crystal & symmetry & system & method & remark & result \\
\hline
Ga6AlInAs6Sb2 & Pm & - & GAM & - & formation energy -0.16 eV per atom \\
CsKCdPb & Ama2 & - & r2SCAN & - & formation energy -0.27 eV per atom \\
Ga3AlN3As & Pm & neutral Ga vacancy (site 1 of 6), 32-atom cell & r2SCAN & - & mean outward shift of the defect site's first shell of neighbours -0.105 Å; largest shift of a host atom 2.044 Å \\
Mn$_{3}$Ru$_{3}$ZnP$_{4}$ & No. 187 & selenium on the phosphorus site (9-fold site), 1 in 12 & r2SCAN & - & density of states within about 0.4 eV of the Fermi level 0.454 states/eV per atom; spin polarisation near the Fermi level -12.18 %; net spin moment of the cell 26.82 μB; largest spin moment on one atom 3.214 μB \\
Y2ScGaN & P4/mmm & neutral Ga vacancy, 30-atom cell & r²SCAN+D3(BJ) & - & density of states within about 0.4 eV of the Fermi level 0.638 states/eV per atom \\
CsLiCl2 & P4/nmm & - & PBEsol & - & volume 27.4 Å³ per atom \\
Cd3Zn3S4Se2 & P1 & neutral Cd vacancy (next to 2 S and 2 Se), 36-atom cell & PBEsol & doubtful: the moment doesn't fit the electron count, so bands are partly filled on this k-mesh & net spin moment of the cell 0.736 μB; largest spin moment on one atom 0.157 μB \\
SrAu$_{2}$SnSe$_{3}$S & No. 1 & - & HSE06 & - & calculated band gap 1.33 eV \\
Zr3GaN2 & P63/mmc & Pb substituting for Ga, 1 in 6 & MACE-MPA-0 (machine-learned potential) & - & substitution energy 0.73 eV \\
BaMoO4 & P21/m & (100) surface, 13.8 Å film & BLYP & doubtful: it includes the strain energy of another functional's geometry & surface energy 0.35 J/m² \\
PtPd$_{2}$Te$_{3}$Se$_{3}$ & No. 146 & 2D slab, 1 layer & r²SCAN+D3(BJ) & doubtful & ionization energy 4.83 eV \\
YRu$_{2}$Ga$_{2}$C & No. 123 & silver on the ruthenium site, 1 in 8 & r²SCAN+rVV10 & - & density of states within about 0.4 eV of the Fermi level 0.436 states/eV per atom \\